compound & system & method & remark & result \\
\hline
P substituting for one Ru atom in the first layer of the Ru(10$\bar{1}$0) surface & - & rev-vdW-DF2 & - & signed vertical distance of P above the clean slab's top atoms -0.24 Å; P offset from the lattice site 0.24 Å; distance from the phosphorus atom to its nearest ruthenium neighbor 2.46 Å; Bader charge on P -0.29 e; maximum host-atom displacement 0.10 Å \\
substitutional P at the Zr site 1.1 Å below the Si-terminated ZrSi$_2$(021) surface & axes c < a < b, P relaxes off the site & rev-vdW-DF2 & a whole plane shifted sideways, so it may depend on the slab's size; metastable, as a structure with a displaced host atom lies lower & signed vertical distance of P above the clean slab's top atoms -1.12 Å; P offset from the lattice site 0.99 Å; distance from the phosphorus atom to its nearest silicon neighbor 2.26 Å; Bader charge on P -1.20 e; maximum host-atom displacement 1.16 Å \\